DFT results

Within r2SCAN meta-GGA, monoclinic scandium tin fluoride ScSnF$_{7}$ in P2$_{1}$ is found to have a centre wavenumber of the strongest Raman band of 650 1/cm, a strongest Raman peak area as % of total spectral area of 23, a Raman efficiency of the strongest peak of 23 ×10⁻⁹ per cm per sr, a total Raman efficiency S$_{tot}$ of 100 ×10⁻⁹ per cm per sr and an average electronic dielectric constant of 2.34. ZnNiCoF6 in P-31c was studied in r2SCAN+U and HSE06, where its maximum polar LO phonon wavenumber equals 518 1/cm. orthorhombic cesium holmium zinc telluride CsHoZnTe$_{3}$ in Cmcm was studied in r2SCAN+rVV10 and r2SCAN, where its Fröhlich electron-phonon coupling parameter for holes equals 1.59, its hole polaron stabilization energy equals 27 meV, its m* (hole polaron) equals 0.58 m_0 and its mean polar LO phonon energy equals 17 meV. Within r2SCAN meta-GGA, MgTa2O6 in Pbcn (at 300 K) is found to have a 50% thermal conductivity accumulation frequency at 100 nm grain size of 76 1/cm and a 90% thermal conductivity accumulation frequency at 100 nm grain size of 272 1/cm. Within r2SCAN meta-GGA, orthorhombic Ba$_{2}$GeN$_{2}$ in Cmce is found to have a root-mean-square displacement of Ba along one axis at 0 K of 0.040 Å, a root-mean-square displacement of Ge along one axis at 0 K of 0.045 Å and a root-mean-square displacement of N along one axis at 0 K of 0.069 Å. hexagonal barium aluminum nitride Ba$_{3}$AlN$_{3}$ in P6$_{3}$/m (at 300 K) was studied in r2SCAN meta-GGA, where its force from third-order IFCs as % of that from second-order IFCs at classical thermal displacements equals 19, its 100 × τ$_{4ph}$⁻¹/τ$_{total}$⁻¹ for heat-carrying modes equals 9 and its coherence contribution to lattice thermal conductivity in percent equals 8. Within r2SCAN meta-GGA, monoclinic RuPS in P2$_{1}$/c is found to have a position of the strongest infrared absorption band of 327 1/cm, an absolute infrared intensity of the most intense band of 563 km/mol, an IR intensity summed over all modes of 1960 km/mol and a maximum polar LO phonon wavenumber of 458 1/cm. CsCl-type ScIr was studied in r2SCAN meta-GGA, where its Raman efficiency of the strongest peak equals 0 ×10⁻⁹ per cm per sr and its total Raman efficiency S$_{tot}$ equals 0 ×10⁻⁹ per cm per sr.